r²SCAN on PBEsol geometries gives B randomly substituted for C in tungsten monocarbide (space group P-6m2, #187) (11.8 defects per 100 lattice sites, i.e. 24% of the C sublattice) a density of states at the Fermi level of 0.27 states/(eV atom).